Simulation summary

According to r²SCAN+rVV10, glassy In0.4Al0.26Sn0.21Zn0.13O1.54 (remark: a learned potential made the glass) has a density of 5.893 g/cm^3, a Young modulus of 116.700 GPa, an avg. CN of cations of 5.225, a mean nearest-neighbour bond distance of 2.041 Å and an energy of formation ΔE_f of -2.115 eV/atom. According to r²SCAN+rVV10, glassy Si0.74Te0.26O2 (remark: a learned potential made the glass) has a density of 3.27 g/cm^3. According to r2SCAN, a-Fe0.62B0.31C0.07 (remark: a learned potential made the glass) has a density of 6.948 g/cm^3, a mean coordination number ⟨r⟩ of 11.365, a mean nearest-neighbour bond distance of 2.348 Å and an energy of formation ΔE_f of 0.047 eV/atom. According to r²SCAN+rVV10, amorphous Ag24Se76 (remark: a learned potential made the glass) has a density of 5.663 g/cm^3, a Young modulus of 25.367 GPa, a mean coordination number ⟨r⟩ of 3.410, a mean nearest-neighbour bond distance of 2.594 Å and an energy of formation ΔE_f of 0.054 eV/atom. At the r²SCAN+rVV10 level, amorphous Hf70Y30 oxide (remark: a learned potential made the glass) shows a density of 8.22 g/cm^3. According to r²SCAN+rVV10, glassy Ge0.2As0.28Te0.24Se0.28 (remark: a learned potential made the glass) has a density of 4.808 g/cm^3, a Young modulus of 18.989 GPa, a mean coordination number ⟨r⟩ of 2.697, a mean nearest-neighbour bond distance of 2.511 Å and an energy of formation ΔE_f of -0.013 eV/atom. At the r²SCAN+rVV10 level, glassy Zr0.69Si0.25Hf0.06O2 (remark: a learned potential made the glass) shows a density of 5.06 g/cm^3. At the r²SCAN+rVV10 level, amorphous Si82Mg18 oxide (remark: a learned potential made the glass) shows a density of 2.373 g/cm^3, a Young modulus of 73.447 GPa, an avg. CN of cations of 4.099, a mean nearest-neighbour bond distance of 1.704 Å and an energy of formation ΔE_f of -2.957 eV/atom. According to r²SCAN+rVV10, amorphous Zr43Mg23Ta22Si12 oxide (remark: a learned potential made the glass) has a density of 5.556 g/cm^3, a Young modulus of 116.091 GPa, an avg. CN of cations of 5.751, a mean nearest-neighbour bond distance of 2.041 Å and an energy of formation ΔE_f of -3.296 eV/atom. At the r²SCAN+rVV10 level, glassy In0.63Ge0.28Sn0.09O1.685 (remark: a learned potential made the glass) shows a density of 6.306 g/cm^3, a Young modulus of 105.907 GPa, an avg. CN of cations of 5.461, a mean nearest-neighbour bond distance of 2.069 Å and an energy of formation ΔE_f of -1.786 eV/atom. According to r²SCAN+rVV10, amorphous Ge8Te60S32 (remark: a learned potential made the glass) has a density of 4.72 g/cm^3. According to r²SCAN+rVV10, glassy In0.79Zn0.11Zr0.1O1.495 (remark: a learned potential made the glass) has a density of 6.57 g/cm^3. According to r2SCAN, amorphous Fe30Ni30Co28Zr12 (remark: a learned potential made the glass) has a density of 8.19 g/cm^3. According to r²SCAN+rVV10, glassy Hf0.38Zr0.24Ta0.21Nb0.17O2.19 (remark: a learned potential made the glass) has a density of 7.34 g/cm^3. At the r²SCAN+rVV10 level, glassy Ge0.43Si0.2Se0.37 (remark: a learned potential made the glass) shows a density of 4.283 g/cm^3, a Young modulus of 44.631 GPa, a mean coordination number ⟨r⟩ of 3.263, a mean nearest-neighbour bond distance of 2.416 Å and an energy of formation ΔE_f of -0.071 eV/atom. According to r²SCAN+rVV10, glassy Ti0.6Nb0.26Hf0.14O2.13 (remark: a learned potential made the glass) has a density of 4.935 g/cm^3, a Young modulus of 111.582 GPa, an avg. CN of cations of 5.814, a mean nearest-neighbour bond distance of 1.981 Å and an energy of formation ΔE_f of -3.225 eV/atom.